According to r2SCAN+D3(BJ), P(B)^{×} (next to 5 B and 1 P) in B6P (R-3m) (P-rich limit, 28-atom supercell) (remark: doubtful: it includes the strain energy of another functional's geometry) has a formation energy of 4.96 eV.

At the DFT (PBEsol) level, the NbMo2 (100) surface (Fmmm) (film 4.8 angstroms in thickness) shows a N(E) within ~0.2 eV of EF of 1.470 states/eV per atom.

According to DFT (PBE), the (010) surface of ZrTiGe2 (Amm2) (3.9 Å film) has a γ_surf of 1.60 J/m^2.

At the DFT-LDA level, Ir(Pt) in FePtNi6 (P4/mmm) (1-in-4 replacement) (remark: doubtful: it includes the strain energy of another functional's geometry) shows a substitutional energy of 0.47 eV.

According to DFT (r2SCAN), the MgTe3 (100) surface (P-421m) (film 15.5 angstroms in thickness) (remark: doubtful: the cells may differ in a second way, such as a distortion that only some of them made, so their differences needn't come from the stated change) has a γ_surf of -0.01 J/m^2.

At the DFT (PBE) level, the (10-10) facet of cadmoselite (CdSe) (film 11.4 angstroms in thickness) shows an ionization energy of 5.71 eV. Measurements on CdSe (P63mc) find an ionisation energy of 6.65 eV.

According to WC, Zn(Li) in Li2AuP (P63/mmc) (1-in-16 replacement) has a N(E) within ~0.4 eV of EF of 0.126 states/eV per atom.

At the PBE+D3(BJ) level, P substituting for Se (site 4 of 6) in NbWSe3Te (Pm) (8.33% P) shows a N(E) within ~0.4 eV of EF of 0.416 states/eV per atom.

According to DFT (PBEsol), Va(W)^{×} (8-fold site) in W5Ge3 (P63/mcm) (Ge-rich limit, 32-atom supercell) has a formation energy of -1.06 eV.

According to DFT (PBEsol), Mg(Li)^{×} in LiMgH3 (R3c) (70-atom simulation cell, with respect to the elemental phases) (remark: doubtful: it includes the strain energy of another functional's geometry) has a formation energy of 2.01 eV.

According to LAK, Va(C)^{×} (site 5 of 5) in MoSi4C5 (P3m1) (40-atom simulation cell, with respect to the elemental phases) (remark: doubtful: it includes the strain energy of another functional's geometry) has a formation energy of 0.64 eV.

At the DFT (PBE) level, Pb(Ga) in a sheet of ordered In0.5Ga0.5Te (1-in-9 replacement) shows a vacuum work function of 4.61 eV.

According to DFT (PBEsol), B2NP (R3m) has a lattice parameter a of 2.893 Å, a c of 14.41 Å, a volumetric mass density of 3.175 g/cm³, a ⟨dNN⟩ of 1.684 Å and a minimum nearest-neighbour distance of 1.575 Å.

At the r2SCAN+D3(BJ) level, PdNb2O3S3 (Cm) shows a N(E) within ~0.4 eV of EF of 0.111 states/eV per atom.

At the hybrid DFT (HSE06) level, fluorite-type PbF2 shows a calculated widest DOS gap near the Fermi level EF of 5.787 eV and a calculated ε(lowest unoccupied) − ε(highest occupied) of 5.787 eV. In the lab, it shows a band gap of 5.0 eV (CaF2 type, approximate).

At the PBE0 level, Mg2SnSiN4 (I-4) shows a calculated widest DOS gap near the Fermi level EF of 4.157 eV and a calculated ε(lowest unoccupied) − ε(highest occupied) of 4.157 eV.

According to DFT-LDA, a 2D sheet of 1T-TiSe2 (P-3m1) (thickness 1 layer) has a N(E) within ~0.2 eV of EF of 0.339 states/eV per atom.

At the DFT (PBE) level, a (110)-cut slab of InZrCN (thickness ≈ 9 Å, indices referred to the ordered cell, Ga substituted for the outermost In) shows a vacuum work function of 3.91 eV.

At the DFT-LDA level, C15 HfV2 shows a N(E) within ~0.4 eV of EF of 2.053 states/eV per atom.

According to MACE-MPA-0 (machine-learned potential), WVS4 (C2/m) (remark: doubtful: it includes the strain energy of another functional's geometry) has a ΔHf of -0.79 eV atom⁻¹.

At the DFT (PBE) level, Va(S)^{×} (site 2 of 2) in a sheet of Zr2S2SeTe (36-atom simulation cell, with respect to the elemental phases) shows a formation energy of 3.10 eV.

At the DFT (PBE) level, a (0001)-cut slab of Tc (approximately 9 Å thick) shows a N(E) within ~0.2 eV of EF of 0.727 states/eV per atom.

According to DFT (PBE), the ordered Sn0.5Si0.5C (11-20) surface (P3m1) (film 8.4 angstroms in thickness) has a calculated smallest valence-to-conduction band gap at the same k-point of 0.313 eV.

At the DFT (PBE) level, the B2 HfOs (110) surface (film 6.8 angstroms in thickness) shows a N(E) within ~0.2 eV of EF of 0.840 states/eV per atom.